Computed values

formula  space group  functional  result
RbMgPuTe3  P21/m, #11  r2SCAN+rVV10 shifted to the HSE06 gap  refractive index extrapolated to infinite wavelength 2.28; electronic dielectric constant 5.18; RI at 589 nm 2.47; double refraction at long wavelengths 0.207; Δn at 589 nm 0.354; energy at which direct absorption first reaches 1 per micrometre 2.29 eV
ZrCuAl2  R-3m, #166  r²SCAN  principal EFG component Vzz at the Al site 0.60 ×10²¹ V/m²; (Vxx − Vyy)/Vzz at the Al site 0.95; Al quadrupolar coupling constant CQ (absolute value) 2.14 MHz; max. NQR freq. (Al) 0.572 MHz